First-principles data

Co3Cu5 (P4/mmm)
functional: SCAN+rVV10
density of states within about 0.2 eV of the Fermi level: 0.539 states/eV per atom
spin polarisation near the Fermi level: -48.46 %
largest spin moment on one atom: 1.888 μB

LaYZn2Ga2 (P-3m1), on the lattice of SrYZn2Ga2
functional: DFT (LDA)
density of states within about 0.2 eV of the Fermi level: 0.535 states/eV per atom

Ni4Mo5 (I4/mmm, No. 139), [110] axis strained uniaxially by +2%
functional: DFT-r2SCAN
density of states within about 0.2 eV of the Fermi level: 0.919 states/eV per atom
energy relative to the unstrained cell: 2.578 meV/atom
uniaxial stress, positive in tension: 2.966 GPa

Pt3ZrSr2Sb4 (P-4m2, No. 115), biaxially strained by +1.2% in the (001) plane
functional: DFT-r2SCAN
density of states within about 0.2 eV of the Fermi level: 0.415 states/eV per atom
energy relative to the unstrained cell: 2.030 meV/atom
mean in-plane stress, positive in tension: 1.123 GPa